WAu4 in I4/m
functional: PET-MAD-S 1.6 (machine-learned potential)
average volume per atom: 17.1 A^3/atom

MoSr3O6 in P2_1/c, under biaxial strain of -1% in the (100) plane
functional: PBEsol
average volume per atom: 14.4 A^3/atom

Li5PTe in P4/mmm
functional: vdW-DF3-opt2
average volume per atom: 16.9 A^3/atom

TlAuBr4 in C2/m
functional: rev-vdW-DF2
average volume per atom: 32.8 A^3/atom